Compound & Symmetry & Theory & Relative weight of the Rashba component in the HSE06 conduction-band-edge spin texture [%] & Valley splitting Δ$_{v}$ of the valence band edge at the HSE06 level [meV] & HSE06 lowest direct band gap minus fundamental band gap, both including spin–orbit coupling [eV] \\
\hline
CuAu$_{7}$Se$_{8}$O$_{24}$ & P-1, triclinic & HSE06 with spin-orbit coupling & 0.00 & 0.000 & 0.02 \\